r2SCAN on HSE06 geometries run on rutile titania, substitutional Al on the Ti site (Al_{Ti}), charge +1, spin 1, about Cs symmetry, nucleus: Ti with 6 O at 1.84 to 2.15 Å, 2.15 Å from the atom with the most spin, mean of 2 alike finished: quadrupole coupling eQVzz/h of ⁴⁷Ti = -16.0 MHz, net spin on the atom (in its Voronoi cell) = -0.022 electrons